Computed values

HSE06 predicts that Sn substituting for Sb (5-fold site) in La2PtNi4Sb3 (C222) (1 in 9) has a density of states within about 0.4 eV of the Fermi energy of 0.436 states/eV per atom.

PBEsol gives a substitutional Ag impurity at the Ga site in L12 Fe3Ga (site fraction 1/8) a density of states within about 0.4 eV of the Fermi energy of 0.747 states/eV per atom, a spin polarization around the Fermi energy of -14.85 %, a total spin magnetic moment of the cell of 55.21 μB and a max. atomic spin moment m_s of 2.380 μB.

LDA predicts that a neutral In vacancy defect (next to 1 Co and 8 In) in CoIn8 (No. 157) (supercell of 27 atoms) has a density of states within about 0.4 eV of the Fermi energy of 0.589 states/eV per atom.

rMS-RPBEl predicts that a substitutional W impurity at the Ta site (site 1 of 2) in Ta2MoAlN2 (No. 11) (site fraction 1/8) has a density of states within about 0.4 eV of the Fermi energy of 0.391 states/eV per atom.

vdW-DF-cx gives a substitutional Cd impurity at the Ga site in niobium gallium carbide MAX phase (site fraction 1/8) a density of states within about 0.4 eV of the Fermi energy of 0.411 states/eV per atom.

PBEsol predicts that a substitutional Zr impurity at the Ti site (site 1 of 2) in titanium trialuminide (No. 139) (doped with 25% zirconium) has a density of states within about 0.4 eV of the Fermi energy of 0.374 states/eV per atom.

r2SCAN+rVV10 gives a neutral Pd vacancy defect in PdCuZn2 (No. 123) (supercell of 32 atoms) a density of states within about 0.4 eV of the Fermi energy of 0.301 states/eV per atom.

GAM predicts that CaPd4Sn2 (No. 140) has a density of states within about 0.4 eV of the Fermi energy of 0.398 states/eV per atom.